Simulation summary

Crystal  Space group  Case  measured  Theory  Remark  Result
2H-MoS2  P63/mmc  neutral Mo vacancy, 24-atom cell  -  rev-vdW-DF2  doubtful: the moment doesn't fit the electron count, so bands are partly filled on this k-mesh  net spin moment of the cell 1.87 μB; largest spin moment on one atom 0.237 μB
SrFe2As2  I4/mmm  -  -  r2SCAN  doubtful  density of states within about 0.2 eV of the Fermi level 0.601 states/eV per atom
cubic Pr  Fm3̄m  (111) face, 5.2 Å film  -  revPBE  -  net magnetic moment 2.63 μB/atom
orthorhombic ordered NbAs₀.₅P₀.₅  Imm2  (100) face, 6.7 Å film  -  PBEsol  -  work function 4.65 eV
D024 Pd₃Th  -  neutral interstitial H, 32-atom cell  -  r2SCAN+SOC  -  density of states within about 0.4 eV of the Fermi level 0.209 states/eV per atom
WRuIr2O8  Cmmm  neutral W-on-Ir antisite, 24-atom cell, from the pure elements  -  PBE  -  formation energy -3.20 eV
rhombohedral SbI3  R-3  sheet, 1 layer  -  LDA  -  hole mass (harmonic mean over directions) 1.072 m_e
ordered Sn₀.₅Ge₀.₅S₂  -  two-dimensional crystal  -  PBEsol  -  mean electron effective mass 0.40 m_e
GeSb2Te4  R3m  neutral Ge vacancy, 28-atom cell, from the pure elements  -  rev-vdW-DF2  -  formation energy 1.04 eV
rhombohedral ordered Hg₀.₅Cd₀.₅  R3̄m  (112̄0) face, 10.6 Å film  -  PBEsol  -  work function 4.14 eV
Rh  Fm-3m  -  -  PBEsol  -  density of states within about 0.2 eV of the Fermi level 1.263 states/eV per atom; mean Fermi velocity 6.238 10⁵ m/s
Ta3CN2  Pmm2  neutral Ta vacancy (site 1 of 4), 24-atom cell  -  r2SCAN  -  mean outward shift of the defect site's first shell of neighbours 0.160 Å; largest shift of a host atom 0.270 Å
tetragonal ordered Ge₀.₅Si₀.₅O₂  I4₁md  (110) face, 8.6 Å film  -  PBEsol  -  surface energy 1.10 J/m2
NaCl-type SnTe  -  (001) face, 16.0 Å film  SnTe (cubic, Fm-3m): electron affinity = 4.5 eV (298 K)  SCAN  -  electron affinity 3.88 eV
monoclinic InCu₂ScO₄  P2/m  neutral native O interstitial, 32-atom cell  -  PBE  -  net spin moment of the cell 2 μB; largest spin moment on one atom 0.409 μB
rhombohedral Be₂KBO₃F₂  R32  neutral missing Be atom, 36-atom cell  -  PBEsol  -  mean outward shift of the defect site's first shell of neighbours -0.035 Å; largest shift of a host atom 1.076 Å
rhombohedral TaLi₂SbO₆  R3̄  -  -  MACE-MPA-0 (machine-learned potential)  -  formation energy -2.33 eV/atom
FeNi3Si2  Amm2  -  -  PET-OMat-S (machine-learned potential)  -  formation energy -0.33 eV/atom
LiGaGe  P63mc  (11-20) surface, 8.4 Å film  -  MACE-MPA-0 (machine-learned potential)  -  surface energy 0.58 J/m2
ZrSeTe  P-6m2  As substituting for Te, 12.5% As  -  rev-vdW-DF2  doubtful: the average over energy may be far from the value at the Fermi level itself, and can even change the other way  density of states within about 0.4 eV of the Fermi level 0.501 states/eV per atom
Ga2PSb  R-3m  (11-20) surface, 7.4 Å film  -  RPBE+D3  doubtful: it includes the strain energy of another functional's geometry  surface energy 0.68 J/m2
alpha-quartz SiO2  P3121  (0001) surface, 7.4 Å film  SiO2 (amorphous): ionisation energy = 9.4 eV  PBEsol  -  ionization energy 8.64 eV
tetragonal NiCoFe₂  I4̄m2  -  -  PBEsol  -  net magnetic moment 1.85 μB/atom
Ru  -  (0001)-oriented film, about 11 Å thick, with Ir for the outermost Ru  -  BLYP  -  density of states within about 0.2 eV of the Fermi level 1.173 states/eV per atom